Simulation summary

Sc$_2$O$_2$IBr (C2/m)
functional: HSE06+D3
computed VBM–CBM gap: 3.76 eV

cation-first GaInAsSb-on-InAs heterojunction at a strain of +0.25%
functional: GGA-PBEsol
strain magnitude in the barrier: 0.127 %

Ba$_2$ZrTiO$_6$ (Fm-3m)
functional: HSE06
computed minimum vertical gap between the valence and conduction bands: 3.89 eV

HfZr$_2$(11-22) slab (P6/mmm)
functional: r²SCAN
WF: 3.70 eV

anti-Ruddlesden–Popper Ca4As2O (I4/mmm)
functional: r²SCAN
enthalpy of formation: -1.95 eV/atom

germanium grown at 900 °C under a hydrogen partial pressure of 10^−6 bar with boron and tin concentrations of 10^19.92 and 10^20 cm⁻³ respectively
functional: VASP (PBEsol)
log10 of the hole concentration in cm⁻³: 19.92
E$_A$ − E$_V$: 0.00685 eV
solute supersaturation Δμ: 0.0733 eV

surface with F–Si(O)(O)–S–Si–OH dimers at an applied strain of −1.5%
functional: GGA-PBE
energy cost of strain and steric crowding: 0.77 eV per dimer
ionization potential (IP): 5.10 eV

Cs$_6$Gd$_4$O$_9$ (P-3m1)
functional: r²SCAN
computed minimum vertical gap between the valence and conduction bands: 1.43 eV

RaSrSbH (P4/nmm)
functional: r2SCAN+rVV10
theoretical density: 5.90 g cm⁻³
formation energy ΔE$_{cp}$ relative to the most competing phases: -12 meV per atom
cohesive energy: 3.23 eV/atom

ScNi3 (Pmmn)
functional: r²SCAN
remark: the magnetic order is undecided
highest magnetic moment on any atom: 0.29 μ_B
volume magnetization μ$_{0M}$: 0.00 T
modulus of the electron spin polarization P(E$_F$): 0.0 %
energy gain of the FM state over the most stable alternative spin configuration: -2 meV per magnetic atom

KCoS2 (R-3m)
functional: r2SCAN+rVV10
average volume per atom: 18.1 Å³/atom

Y$_3$PdAg$_2$In$_3$(11-21) slab (P-62m)
functional: RPBE
DFT-RPBE adsorption energy E$_{ad}$ of molecularly adsorbed N$_2$: -0.35 eV

LaCu$_2$B$_2$C(112) slab (I4/mmm)
functional: r²SCAN
WF: 3.38 eV

Ba$_2$MgB$_6$O$_{12}$ (R-3)
functional: r2SCAN+U, scaled to measurement
photoluminescence (PL) emission energy of divalent manganese from r2SCAN with a Hubbard U correction: 1.97 eV

Ir/Ni$_1$/Co$_3$/Cu$_1$/Ag$_1$ multilayer under −1.5% strain
functional: spin-polarised PBEsol
work function W: 4.65 eV

CdRh$_2$Se$_4$ (Fd-3m)
functional: HSE06
computed VBM–CBM gap: 1.29 eV